Within r2SCAN ΔSCF, a Ga atom (neighbours O at 1.82, 1.84, 1.86 and 1.89 Å; nearest metal Zn at 2.87 Å; 2.94 Å from the defect) at interstitial H (charge +1; as a hydroxyl; nearest metals Ga at 2.4 Å, Ga at 2.7 Å, In at 2.7 Å, Zn at 2.8 Å and Ga at 2.9 Å) in In-Ga-Zn oxide (amorphous, 2:3:1 metal atomic ratio) (remark: not checked against measurements; a learned potential made the glass; without the cell's charged background, about 0.2 eV higher per unit of positive charge) is found to have a Ga 2p BE shift vs. mean Ga BE of the defect-free film of -0.05 eV.

polar orthorhombic (Pca21) ZrO2 with Sn on 18.8% of the cation sites (zero external stress, one Zr26Sn6O64 SQS supercell, one domain, index 1 for the long axis and 3 for the polar axis, pointing along P relative to fluorite) was studied in hybrid DFT (HSE06) (remark: not checked against measurements), where its piezoelectric stress constant e33 equals -2.52 C/m2, its piezoelectric stress constant e31 equals -4.31 C/m2, its piezoelectric stress constant e32 equals -2.42 C/m2, its piezoelectric stress constant e15 equals -0.70 C/m2 and its piezoelectric stress constant e24 equals 0.36 C/m2.

A Si atom (bonded to 4 Si at 2.33 to 2.38 Å; 3.8 Å from the defect's centre; 8.5 Å into the Si from the interface) at a Si vacancy (charge -1; spin moment 1 μB; 6.7 Å into the Si from the interface) in a stack of Si(110)–SiO2 interface was studied in r2SCAN ΔSCF on HSE06 geometries (remark: atoms' shifts narrowly missed their lab check; one small model of the interface; the mean of any spin-split line; the frozen core made Si's shifts 12% too large in test molecules), where its Si 2p binding energy shift with respect to the average in the interior of defect-free silicon equals -0.45 eV.

Within r2SCAN+rVV10, the reaction Ge2H6(g) → GeH3* + GeH3* (dissociative adsorption; the two halves go to facing atoms of two dimer rows) at whichever two nearby dimer atoms give the lowest path (bare Ge and bare Ge) on clean Ge(001)-2x1 (lateral cell area of 2.56 nm²) is found to have a Ge-Ge distance at the transition state (a bond that the reaction forms, shorter of two) of 2.67 Å, a Ge-Ge distance at the transition state (a bond that the reaction forms, longer of two) of 3.01 Å, a TS bond length of the Ge–Ge bond that is cleaved of 2.74 Å and a lower bound on the imaginary vibrational wavenumber of the transition state of 99 cm^-1.

Within r2SCAN+rVV10, a free-standing (001) film of 8 cation layers cut from antipolar orthorhombic (Pbca) HfO2 (indexed on a 10.0 × 5.2 × 5.0 Å cell, bare) (remark: not checked against measurements) is found to have a surface stress component parallel to the 5.21 Å lattice vector (positive = tensile) of -1.18 N/m, an in-plane surface stress normal to the 5.21 Å lattice vector (positive = tensile) of 1.35 N/m and a surface shear stress magnitude along the 5.21 Å cell vector of 0.01 N/m.

ε1-tricopper germanide in Pmmn (r²SCAN geometry, a < c < b setting) was studied in r2SCAN + Boltzmann transport with a constant relaxation time (remark: this method missed its lab check on Hall coefficients for a constant mean free path), where its ordinary low-field Hall coefficient RH for B ∥ a at 295 K (negative for electrons) equals 1.33 ×10⁻¹⁰ m³/C, its ordinary low-field Hall coefficient RH for B ∥ b at 295 K (negative for electrons) equals 0.510 ×10⁻¹⁰ m³/C, its RH (ordinary, B → 0, B ∥ c, T = 295 K, negative if electron-like) equals 1.06 ×10⁻¹⁰ m³/C and its orientationally averaged weak-field ordinary Hall coefficient at 295 K equals 0.966 ×10⁻¹⁰ m³/C.

Within hybrid DFT (HSE06), a complex of aluminum substituting for silicon and an oxygen interstitial defect (Al(Si)–O(i)) in 4H-carborundum in P63mc (4H polytype, charge 0, spin 1/2, on the quasi-cubic site of Si, about Cs symmetry, nucleus: Si with 4 C at 1.82 to 1.88 Å, 1.82 Å from the atom with the most spin, mean of 2 alike) is found to have a net spin within the atom's Voronoi cell of 0.005 electrons, a s contribution to the site's PAW-sphere spin magnetisation of -0.004 electrons, an integrated p spin density inside the atomic PAW sphere of -0.011 electrons and a d-projected spin magnetization within the atom's PAW sphere of 0.011 electrons.

The vacancy-mediated jump of one W solute atom into an adjacent vacant Ru site in elemental ruthenium in P63/mmc (migration path of 2.64 Å, initial-to-final site vector (0.33, 0.67, 0.5) in crystal coordinates) was studied in RPBE + a wind-force scattering model (remark: the same calculation in r2SCAN missed its lab check; its sign is often wrong in transition metals), where its K (= Z*w·ρ, j ∥ jump direction, negative along the electron flow) equals 147 μΩ cm.

the reaction Al(CH3)2Cl* + TaCl5* → Al(CH3)2Cl2* + TaCl4* on Al-terminated Al3Ta(110) was studied in RPBE//rev-vdW-DF2 (remark: further bonds break past the saddle), where its activation energy relative to the separately adsorbed reactants equals 0.82 eV.

Within DFT (r2SCAN), WSi2 in I4/mmm (C11b structure, in shear on (001) along [100], other stresses relaxed) is found to have a relative volume change at 1.4% shear strain of 0.0 %, a relative volume change at 3.5% shear strain of 0.1 %, a relative volume change at 7% shear strain of 0.3 %, a relative volume change at 10.5% shear strain of 0.8 %, a relative volume change at 14% shear strain of 1.4 % and a relative volume change at 17.5% shear strain of 2.2 %.

A Ga atom (bonded to 5 O; to 6 O without the defect; 2.75 Å from the defect) at interstitial H (charge -1; as a hydroxyl; nearest metals Ga at 2.2 Å, Zn at 2.3 Å, Ga at 2.7 Å, Ga at 2.7 Å and In at 3.0 Å) in amorphous InGaZnO4 was studied in DFT (r2SCAN) (remark: such values missed their lab check; a learned potential made the glass; metals trap two of the electrons, and in HSE06 such forms are almost never as stable as charge +1), where its ⁷¹Ga QCC (C_Q) equals 15.2 MHz and its asymmetry parameter η of the electric field gradient tensor equals 0.67.

Within DFT (r2SCAN), an In atom (with a share of the trapped electrons; neighbours O at 2.11, 2.15 and 2.20 Å; nearest metal Ga at 2.62 Å; 1.71 Å from the defect) at an O vacancy (charge 0; the missing O was bonded to 2 In and 1 Ga; nearest metals Ga at 1.5 Å, In at 1.7 Å, In at 2.7 Å, Ga at 3.1 Å and Ga at 3.2 Å) in amorphous indium gallium oxide with an atomic In:Ga ratio of 1:1 (remark: not checked against measurements; a learned potential made the glass; with the core hole its sign may differ) is found to have an initial-state In 1s core-level shift (CLS) from the mean In binding energy in the defect-free film of 0.44 eV and a defect-induced initial-state shift in the In 1s binding energy of the same atom of 0.59 eV.